With DFT (r2SCAN), we obtain for orthorhombic Au₃AsS₄ [Pmn2₁, #31] (remark: doubtful: the gap is so narrow that the bands may be inverted) a hole conductivity effective mass (directional harmonic mean) of 0.455 m0.
Calculations on rhombohedral GeTeF₆ [R3̄, #148] (P = 15 GPa) with mTASK yield a hole conductivity effective mass (directional harmonic mean) of 0.603 m0.
Calculations on rhombohedral Al₆Si₅ [R3̄c, #167] (ε = +2% along [0001], all other strain components zero) with DFT (LDA) yield a hole conductivity effective mass (directional harmonic mean) of 0.336 m0, a strain energy of 3.935 meV atom⁻¹ and an axial stress under uniaxial loading (tensile positive) of 3.336 GPa.
With rVV10, we obtain for triclinic C₁₅H₁₅N₃O₂ [P1̄, #2] a hole conductivity effective mass (directional harmonic mean) of 2.790 m0.
With DFT-PBEsol, we obtain for monoclinic Ga₂Al₄N₃P₃ [Cm, #8] ((100)-plane biaxial strain: +1%) (remark: doubtful: the gap is so narrow that the bands may be inverted) a hole conductivity effective mass (directional harmonic mean) of 0.469 m0.
With mBEEF, we obtain for BaHfBi2O8 [C2/m] (remark: doubtful) a hole conductivity effective mass (directional harmonic mean) of 4.631 m0.
With hybrid DFT (HSE06), we obtain for orthorhombic FrKMnF₅ [Pmmm, #47] (sheared by +1.8% between the [001] and [100] axes) (remark: doubtful) a hole conductivity effective mass (directional harmonic mean) of 2.602 m0.
Calculations on trigonal CsKTeSe [P3m1, #156] (+1.2% [112̄0] uniaxial strain) with DFT (r2SCAN) yield a hole conductivity effective mass (directional harmonic mean) of 1.815 m0, a strain energy of 0.284 meV atom⁻¹ and an axial stress under uniaxial loading (tensile positive) of 0.183 GPa.